DFT results

* Cu (Fm-3m), A step (close-packed, with a square microfacet) on the (111) surface, unreconstructed, one layer high, from the vicinal (335) surface with terraces 8.0 Å wide: LDA on rescaled PBEsol geometries (remark: such dipoles came out smaller than the few measured ones) step dipole moment per period (positive if it lowers the work function) 0.121 D
* TiN (Fm-3m), open step along [11-2] on the N-ended (111) surface, unreconstructed, one layer high, from the vicinal (153) surface with terraces 4.5 Å wide, lowest-energy edge termination in PBEsol at midway chemical potentials, whose least coordinated atom is N with 3 neighbours, with 1 fewer N atom per period than the crystal and its terraces would have: PBEsol (remark: such dipoles came out smaller than the few measured ones) step dipole moment per period (positive if it lowers the work function) 2.224 D
* NiAl (Pm-3m), step along [1-11] on the (110) surface, unreconstructed, one layer high, from the vicinal (3 2 -1) surface with terraces 5.8 Å wide: LDA on rescaled PBEsol geometries (remark: such dipoles came out smaller than the few measured ones) step dipole moment per period (positive if it lowers the work function) 0.167 D
* hexagonal Ti (P63/mmc), close-packed ledges of alternating A and B character on the (0001) surface plane, vicinal (01-14), 5.0 Å terraces, step height 1 ML, no reconstruction, avg. of 2 alternating steps: PBEsol (remark: such dipoles came out smaller than the few measured ones) step dipole moment per period (positive if it lowers the work function) 0.338 D
* cubic AlRu (Pm-3m), surface step running in the [010] direction on the (100) facet with aluminum termination, one-layer step without reconstruction, taken from a (401) vicinal with 11.9 Å terraces, most stable PBEsol edge at the centre of the chemical potential window, lowest coordination at Al (CN 6), 0.5 more Al per period along the step than bulk and terraces account for: LDA on rescaled PBEsol geometries (remark: such dipoles came out smaller than the few measured ones) step dipole moment per period (positive if it lowers the work function) -0.446 D
* Rh (Fm-3m), step along [010] on the (100) surface, unreconstructed, one layer high, from the vicinal (501) surface with terraces 9.4 Å wide: r²SCAN+rVV10 on rescaled PBEsol geometries (remark: such dipoles came out smaller than the few measured ones) step dipole moment per period (positive if it lowers the work function) 0.241 D
* cubic Ir (Fm-3m), open ledge with line direction [11-2] on the (111)-oriented surface, unreconstructed, monatomic step, from vicinal (132), terrace width 5.4 Å: RPBE on rescaled PBEsol geometries (remark: such dipoles came out smaller than the few measured ones) step dipole moment per period (positive if it lowers the work function) 0.325 D
* NiSi2, type A step (close-packed edge, {100}-type riser) between (111) terraces, cubic fluorite, unreconstructed, terrace termination: full Si-Ni-Si layer, step height: one layer, vicinal plane: (223), terrace width: 15.4 Å, edge: second lowest in PBEsol energy at midpoint μ, least coordinated edge atom: Si (CN 5), Si excess over bulk and terraces: 1 per period: LDA on rescaled PBEsol geometries (remark: rough, as it depends on the slab's thickness; such dipoles came out smaller than the few measured ones) step dipole moment per period (positive if it lowers the work function) -0.121 D
* hexagonal Ru (P63/mmc), [-12-10]-oriented step edge, as found on vicinal surfaces inclined toward (0001), on the (10-11) face, (30-34) vicinal slab, no reconstruction, step height 1 layer, terrace width 15.6 Å, short first interlayer spacing on the terrace, lowest-energy step-edge termination (PBEsol), minimum coordination number 7 at Ru: r²SCAN+rVV10 on rescaled PBEsol geometries (remark: such dipoles came out smaller than the few measured ones) step dipole moment per period (positive if it lowers the work function) 0.187 D
* Al (Fm-3m), open step along [11-2] on the (111) surface, unreconstructed, one layer high, from the vicinal (243) surface with terraces 8.5 Å wide: RPBE on rescaled PBEsol geometries (remark: such dipoles came out smaller than the few measured ones) step dipole moment per period (positive if it lowers the work function) -0.107 D
* cubic Mo (Im-3m), [-111]-oriented step edge on the (211) face, unreconstructed, monatomic step, from vicinal (734), terrace width 15.5 Å: r²SCAN+rVV10 on rescaled PBEsol geometries (remark: such dipoles came out smaller than the few measured ones) step dipole moment per period (positive if it lowers the work function) -0.039 D
* CoSi2, A step (close-packed, with a square microfacet) on the (111) surface, fluorite structure, unreconstructed, terrace ending in a whole Si-Co-Si layer, one layer high, from the vicinal (335) surface with terraces 11.9 Å wide, third lowest-energy edge termination in PBEsol at midway chemical potentials, whose least coordinated atom is Co with 4 neighbours, with 1 fewer Si atom per period than the crystal and its terraces would have: PBEsol (remark: such dipoles came out smaller than the few measured ones) step dipole moment per period (positive if it lowers the work function) 0.578 D
* Nb (Im-3m), step along [1-11] on the (110) surface, unreconstructed, one layer high, from the vicinal (6 5 -1) surface with terraces 14.8 Å wide: RPBE on rescaled PBEsol geometries (remark: such dipoles came out smaller than the few measured ones) step dipole moment per period (positive if it lowers the work function) 0.291 D
* Ta (Im-3m), step along [001] on the (110) surface, unreconstructed, one layer high, from the vicinal (210) surface with terraces 7.0 Å wide: PBEsol (remark: such dipoles came out smaller than the few measured ones) step dipole moment per period (positive if it lowers the work function) 0.431 D
* ScAl3, close-packed B-type step (triangular microfacet) on the (111) surface, L12 structure, unreconstructed, one layer high, from the vicinal (332) surface with terraces 13.3 Å wide, second lowest-energy edge termination in PBEsol at midway chemical potentials, whose least coordinated atom is Sc with 7 neighbours, with 0.33 more Sc atoms per period than the crystal and its terraces would have: PBEsol (remark: such dipoles came out smaller than the few measured ones) step dipole moment per period (positive if it lowers the work function) 0.529 D
* MoSi2, step along [3-31] on the (110) surface, C11b structure, unreconstructed, one layer high, from the vicinal (5 4 -3) surface with terraces 10.2 Å wide: r²SCAN+rVV10 on rescaled PBEsol geometries (remark: such dipoles came out smaller than the few measured ones) step dipole moment per period (positive if it lowers the work function) -0.011 D